Computed values

NiBi2O6 in P42/mnm, #136, (001)-oriented surface, 19.5 Å film / SOGGA / net magnetic moment: 0.09 μB per atom